Calculated properties

r2SCAN meta-GGA gives an H atom (neighbours Ga at 1.66 Å (which has 4 O), Ga at 1.76 Å (4 O); nearest O at 2.27 and 2.28 Å) at interstitial H (charge -1; as H on metal; nearest metals Ga at 1.7 Å, Ga at 1.8 Å, Ga at 2.6 Å, Zn at 2.7 Å and In at 3.1 Å) in amorphous In-Ga-Zn oxide (In:Ga:Zn = 1:4:1) (remark: such values missed their lab check, which had only other elements; a learned potential made the glass; usually not the lowest form at this charge) a C_Q (e²qQ/h) of ²H of 0.093 MHz and a η_Q of 0.09.

HSE06 hybrid DFT predicts that a complex of a Ge dopant on an Al site and a missing N atom in AlN (charge -1, spin 1/2, about Cs symmetry, nucleus: N with 4 Al at 1.86 to 1.92 Å, 3.57 Å from the atom with the most spin, mean of 2 alike) (remark: this charge is never the stable one) has a l = 1 component of the spin population in the atom's PAW sphere of 0.035 electrons.

harmonic transition-state theory on optB88-vdW//rev-vdW-DF2 gives hydrogen transfer to the surface (Nb(CH3)3Cl2* → Nb(CH2)(CH3)2Cl2* + H*) on Si-terminated NbSi2(10-12) with an initial Si adatom density of 13.7 nm⁻² (periodic surface cell of 1.53 square nanometres) (remark: the same calculation in rev-vdW-DF2 missed its lab check on clean surfaces' barriers; the layer has a lower arrangement that the search missed; may be too fast, as any rise to the separated fragments isn't counted) a log10 of the fraction of gas-phase collisions with the surface that lead to reaction at 300 °C of -6.1.

HSE06 ΔSCF gives an O atom (bonded to 3 Si at 1.75 to 1.89 Å; 1.8 Å from the defect's centre; 1.4 Å into the amorphous SiO2 from the interface) at a Si dangling bond (backed by three O) (charge +1; 1.0 Å into the amorphous SiO2 from the interface) in a stack of Si(111) with an overlayer of SiO2 (model 2) (remark: atoms' shifts narrowly missed their lab check; one small model of the interface) an O 1s chemical shift from the average binding energy in the bulk-like region of the amorphous SiO2 in the absence of the defect of 1.70 eV.

r2SCAN molecular dynamics gives the recoil ejection of GeBr from the surface of Br/Ge(100) at a coverage of 6.3 nm⁻² (substrate initially bare with p(2×2) buckled dimers) (recoil: 7.012 eV to whole GeBr, direction: outward normal, Ge-Ge bonds to surface: 3, depth of group's Ge below highest atom: 2.18 Å, cell: 1.28 nm², temperature: 0 K, one trajectory) a normal translational energy of GeBr at t = 190.74 fs of 1.02 eV, a normal translational energy of GeBr at t = 240.33 fs of 0.77 eV and a normal translational energy of GeBr at t = 295.15 fs of 0.64 eV.

optB88-vdW//rev-vdW-DF2 gives SiH3N(CH3)2* → N(CH3)2* + SiH3* on the Sc/Si-terminated ScSi(010) surface (lattice parameters c < a < b) (remark: the same calculation in rev-vdW-DF2 missed its lab check; the saddle has no imaginary mode on a rigid slab) a forward barrier E_a,fwd, referenced to the adsorbed reactant of 0.25 eV and an E_TS relative to the gas-phase reactant of -1.49 eV.

binary-encounter-Bethe (BEB) theory on G0W0 levels//ωB97X-D3(BJ) predicts that gaseous CH2FCF3 (name: 1,1,1,2-tetrafluoroethane) (remark: this method missed its lab check) has a maximum total electron-impact ionization cross section of 8.41 Å².

HISS predicts that a Si dangling bond (backed by two Si and one Ge, a model of the Pb1 centre) with added Cl near the interface of SiO2/Si0.75Ge0.25(001) interface with the Si0.75Ge0.25 strained to Si (located in Si0.75Ge0.25, interface 1 at a distance of 1.0 Å) (remark: one site in one model; the site was built around H, so may be tight; a lower structure may be missing; its depth differs with its charge; not checked against measurements) has a passivation energy ΔE_pass w.r.t. molecular Cl2 at E_F − E_VBM = E_g/2 in Si0.75Ge0.25 (< 0 if exothermic) of -1.89 eV and a reaction energy for defect + HCl → passivated defect + 1/2 H2 (negative if exothermic), Fermi level at midgap of Si0.75Ge0.25 of -0.87 eV.

ωB97X-D3(BJ) predicts that the protolytic elimination of HCl from HfCl4 + CH3CH2OH to form Hf(CH3CH2O)Cl3 in the gas phase has a molar activation entropy from infinitely separated reactants along the singlet reaction path at 1 bar and 298 K of -154.4 J/(mol K) and a ΔZPE‡ (singlet, relative to separated reactants) of -9.0 kJ mol⁻¹.

r2SCAN+rVV10 gives an antiparallel bilayer of GaSe-type GaTe sliding from AbbA BaaB to AbbA CbbC stacking (sites lettered from the bottom, anions in capitals) (remark: not checked against measurements; the shear stress is rough) a peak interlayer shear stress (out of AbbA BaaB stacking) of 256 MPa.

RPBE ΔSCF on r2SCAN+rVV10 geometries gives a C atom (in C11H10Co2O5; bonded to O and Co, and to Cu of the surface; C-O 1.16 Å, C-Co 1.76 Å, C-surface Cu 2.19 Å; one of 2 alike) of the adsorbed product of the step CCTBA → CO* + C11H10Co2O5* (CCTBA dissociates at its Co-C bond) on clean (111) surface of copper (1.14 nm⁻² coverage) (remark: its lab check passed, but had no case like this; the product may have lower forms) a C 1s binding energy (referenced to the Fermi level, calibrated to one measured line) of 285.80 eV.

RPBE//rev-vdW-DF2 predicts that Si2H6* → SiH3SiH2* + H* on Si-terminated PtSi(011) (b < a < c) with 15.8 Si nm⁻² preadsorbed (periodic surface cell of 1.58 square nanometres) (remark: the search may have missed a lower arrangement of the layer; the reactant is unbound in this method, so this means little) has a forward barrier E_a,fwd, referenced to the adsorbed reactant of 0.67 eV.

a mean-field microkinetic model on r2SCAN+rVV10//rev-vdW-DF2 (worse than guessing on published processes) gives thermal ALD of HfSi on Si-terminated HfSi(210) (axes b < c < a) from HfCp2Cl2, then Si2Cl6, then H2 (doses: 10 Pa for 2 s then 100 Pa for 10 s then 100 Pa for 10 s, with 5 s purges) (remark: this model missed its lab check; the model has no sink for the precursor's carbon, so any that stays limits growth; some by-products' volatility is assumed; no growth of HfSi, with solid SiC favoured; that may be false, as this functional puts deposition too far uphill; not yet steady) a net areal density of Hf atoms added per cycle at 200 °C of 0.00 atoms/nm² and a net areal density of Si atoms added per cycle at 200 °C of 0.035 atoms/nm².

PBEsol ΔSCF on HSE06 geometries gives an O atom (bonded to 1 H at 0.97 Å and 3 Ga at 1.92 to 2.21 Å; bonded to the added H; 5.8 Å into the β-Ga2O3 from the interface) at an O vacancy with added 2 H (charge +2; 2.4 Å into the β-Ga2O3 from the interface) in a stack of amorphous Al2O3 on (-201) β-Ga2O3 (remark: atoms' shifts narrowly missed their lab check; one small model of the interface; the glass has partly ordered) an O 1s chemical shift relative to the same atom in the absence of the defect of 2.57 eV, an O 1s core-level shift in the initial-state approximation, with respect to the same atom in the absence of the defect of 2.14 eV and a screening part of the defect-induced O 1s core-level shift (same atom, with vs. without the defect) of 0.43 eV.

HSE06 on r2SCAN geometries gives an O atom (bonded to 2 In and 1 Ga; 3.93 Å from the defect) at interstitial H (charge +1; as a hydroxyl; nearest metals Ga at 2.4 Å, In at 2.6 Å, Ga at 3.1 Å, Ga at 3.2 Å and In at 3.2 Å) in amorphous In-Ga oxide (In:Ga = 1:2) (remark: such values missed their lab check; a learned potential made the glass; includes a lasting rearrangement of the glass) a nuclear quadrupole coupling constant C_Q of ¹⁷O of 7.03 MHz.

r2SCAN+rVV10 predicts that a Hf atom (bonded to 4 I, and to 2 O of the surface) of intact adsorbed HfI4 on clean m-HfO2(-111) (0.76 nm⁻² coverage) has a shortest Hf–I bond length of 2.74 Å, a longest Hf–I bond length of 3.01 Å, a d_min(Hf_ads–O_surf) of 1.98 Å, a largest Hf(adsorbate)–O(surface) bond distance of 2.10 Å and a height relative to the topmost heavy atom of the surface before adsorption of 1.4 Å.

LAK on r2SCAN geometries gives a Zn atom (bonded to 4 O; 3.04 Å from the defect) at an O vacancy (charge +2; the missing O was bonded to 3 In; nearest metals In at 2.3 Å, In at 2.7 Å, In at 2.8 Å, Zn at 2.9 Å and Zn at 3.0 Å) in amorphous indium-zinc oxide (2:1 In:Zn) (remark: such values missed their lab check; a learned potential made the glass; includes a lasting rearrangement of the glass) a nuclear quadrupole coupling constant C_Q of ⁶⁷Zn of 24.2 MHz.

r2SCAN meta-GGA gives a single H at an O vacancy in amorphous In-Ga-Sn-Zn-O with atomic ratio In:Ga:Sn:Zn = 2:1:1:2 (remark: a learned potential made the glass; not checked against measurements; leaves out levels buried in the valence band; some of its traps are shallow in r2SCAN, and may ionise in a larger cell) an inter-site standard deviation of the occupied defect-state Kohn-Sham eigenvalue, charge -1 of 0.30 eV.

DFT (PBEsol) predicts that Al-on-Si substitution at the tetragonal-MoSi2(110)/α-quartz-SiO2(0001) coincidence interface, O-terminated on the SiO2 side (one solute per 1.59 nm² of interface, lattice-matched at 9:7 surface cells with a 19° twist, mismatch strain of 4.4% and 4% taken up by SiO2) (remark: the same calculation in r2SCAN missed its lab check; an idealized interface, with no sites tried inside the SiO2; the partner has distorted; the conductor would break within itself first; the fracture surfaces are metastable; the bare oxygen-rich face may have a lower form) has a Δ(2γ_int) per solute atom in the Rice-Wang model, solute on the MoSi2 fracture surface (negative = embrittling) of 0.61 eV.

r2SCAN meta-GGA gives the 12 non-hydroxyl O atoms (those within 4 Å of the defect) at interstitial H (charge +1; as a hydroxyl; nearest metals Ga at 2.3 Å, Ga at 2.5 Å, Ga at 2.7 Å, In at 2.9 Å and In at 3.1 Å) in amorphous indium-gallium oxide (1:5 In:Ga) (remark: not checked against measurements; a learned potential made the glass; without the cell's charged background, about 0.2 eV higher per unit of positive charge) an initial-state ⟨E_B(defect) − E_B(no defect)⟩ for the O 1s level of the same atoms of 0.24 eV.

ωB97M-V/C-PCM//B3LYP-D4 predicts that aqueous Ti–N bond cleavage by H2O in TiF3-NHTi(OH)3 (oxidized Ti nitride surface cluster) (hydrolysis pathway, in pure water, 3 extra water molecules treated explicitly) (remark: this method missed its lab check; includes the metal's uptake of water; the metal may hold too few waters; forms with a further bridge, which can be much lower, were left out) has a reactant-complex free energy at 25 °C, referenced to the free reactants of -93.5 kJ mol⁻¹, a transition-state Gibbs energy with respect to the separated reactants (Ti–N scission, 25 °C) of -62.4 kJ mol⁻¹ and a G_rel of the product complex (25 °C, reference: infinitely separated reactants) of -151.4 kJ mol⁻¹.

HSE06 hybrid DFT predicts that a complex of a N dopant on an O site and an Y dopant on a La site in A-type La2O3 (charge 0, spin 1/2, on the O site with 6 La at a mean 2.73 Å, about Cs symmetry, nucleus: O with 4 La at 2.36 to 2.40 Å, 3.1 Å from the atom with the most spin) has an isotropic hyperfine parameter a for ¹⁷O of -1.29 MHz, a ¹⁷O anisotropic hfi parameter (A∥ − a)/2 of -1.68 MHz, a nuclear quadrupole coupling constant of ¹⁷O of -0.20 MHz, a quadrupolar asymmetry parameter η_Q of 0.39, a Voronoi atomic spin population ρ of 0.010 electrons and a l = 1 component of the spin population in the atom's PAW sphere of 0.007 electrons.

HSE06 hybrid DFT gives a complex of a missing Zn atom and interstitial H in ZnTe (ground-state configuration in each charge state) (remark: not checked against measurements) a minimum principal component of the elastic dipole tensor for q = 0 (positive = expansive) of -4.1 eV, an intermediate principal elastic dipole component, charge 0 (sign convention: positive = expansive) of -0.4 eV and a highest principal component of the elastic dipole tensor, P_max (charge state 0, positive for expansion of the host) of 0.2 eV.

DFT (PBEsol) predicts that the amorphous phase of Ir30Ta45N25 (quenched from the melt) (remark: a learned potential made the glass) has a typical nearest-neighbour N–N separation of 2.66 Å, a typical N-to-nearest-Ir distance of 3.17 Å, a typical N-to-nearest-Ta distance of 2.04 Å, a typical nearest-neighbour Ir–Ir separation of 2.62 Å, a typical Ir-to-nearest-Ta distance of 2.57 Å and a typical nearest-neighbour Ta–Ta separation of 2.91 Å.